Calculated properties

At the PET-OMat-S+D3(BJ) (machine-learned potential) level, Ag2HgO4 (space group I41/a) shows a second-order elastic constant C44 of 31.03 GPa, a Poisson's ratio from the Hill-averaged bulk and shear moduli of 0.362, a longitudinal wave velocity of the polycrystalline aggregate of 3.995 km s⁻¹, a polycrystalline shear wave velocity of 1.857 km s⁻¹ and a Debye temperature (elastic) of 264.2 K.